Computed values

ZnBe2Cu3 (P4/mmm, no. 123) | DFT-r2SCAN | volumetric mass density: 7.21 g/cc | energy relative to the most stable decomposition products: 9 meV/atom | atomization energy per atom: 3.57 eV atom⁻¹ | DOS at the Fermi level: 0.24 per eV per atom
CaBe(CO3)2 (C2) | DFT-HSE06 | computed E_g^dir: 7.32 eV | volumetric mass density: 2.03 g/cc
Ba2SiS4 (Ama2, no. 40) | DFT-r2SCAN | atomic volume: 28.6 Å³/atom
AuAgF4 (P4/mcc, no. 124) | DFT-r2SCAN | energy relative to the most stable decomposition products: 51 meV/atom
Th2MnN3 (Immm, no. 71) | DFT-r2SCAN | maximum atomic magnetic moment μ_max: 2.39 μB | magnetisation μ_0M: 0.00 T | spin polarization ratio at the Fermi energy (absolute value): 0.0 % | energy change from FM to the most stable non-FM ordering: -75 meV per magnetic atom
PtCu3Te2I3 (P3m1, no. 156) | r2SCAN+rVV10 | volumetric mass density: 7.07 g/cc | energy relative to the most stable decomposition products: 18 meV/atom | atomization energy per atom: 3.35 eV atom⁻¹
RuOCl2F (P42/mnm, no. 136) | r2SCAN+rVV10 | energy change from FM to the most stable non-FM ordering: -213 meV per magnetic atom
TiRaO3 (Pm-3m, no. 221) | r2SCANh | computed band gap E_g: 2.83 eV
Mg2SiS4 (Pmn21, no. 31) | DFT-r2SCAN | net spin moment: 0.00 Bohr magnetons per atom
PbO2 (P42/nmc, no. 137) | DFT-PBE | volumetric mass density: 9.66 g/cc | energy relative to the most stable decomposition products: 53 meV/atom | atomization energy per atom: 3.80 eV atom⁻¹ | DOS at the Fermi level: 0.05 per eV per atom [observed: PbO2 (tetragonal, P42/mnm): density = 9375 kg/m³, or 9.375 g/cm³ (293 K), cohesive energy = 3.3235 eV per atom (0 K)]
FeK3F6 (R-3, no. 148) | r2SCAN+U (remark: the magnetic order is undecided) | net spin moment: 0.50 Bohr magnetons per atom
PbTl2GeSe4 (I-42m, no. 121) | DFT-HSE06 | computed E_g^dir: 1.52 eV